Calculated properties

LiBiO3 (lithium bismuthate) [R-3]
functional: DFT (PBEsol)
effective mass of electrons: 0.36 m₀

Pt2CuZn [Fm-3m], (110) face, 4.2 Å film
functional: DFT (PBEsol)
surface formation energy: 1.75 J m-2

CSi3 [P3m1]
functional: DFT (PBE)
cell length a: 3.415 Å
length of lattice vector c: 5.910 Å
density: 2.678 g/cc
average nearest-neighbor distance ⟨dNN⟩: 2.038 Å
smallest interatomic separation: 1.930 Å

ordered As2Se0.5S2.5, two-dimensional (2D) nanosheet
functional: DFT (PBE)
average nearest-neighbor distance ⟨dNN⟩: 2.301 Å
separation of the outermost nuclei along the surface normal: 2.623 Å
cell length a: 4.514 Å
lattice parameter b: 11.57 Å
average distance from Se to its 2 nearest neighbors: 2.456 Å
average distance from S to its 2 nearest neighbors: 2.296 Å

W2Mo5 [C2/m], (001) face, 15.7 Å film
functional: DFT (PBE)
computed bandgap energy: 0.00 eV

β1-PdZn, (101) face, 13.3 Å film
functional: DFT (PBE)
work function: 4.62 eV

WTiIr2O8 [Immm], (010) face, 9.7 Å film
functional: DFT (PBE)
work function: 5.53 eV

hexagonal cadmium(II) telluride, (11-20) face, 11.7 Å film
functional: DFT (PBE)
surface formation energy: 0.18 J m-2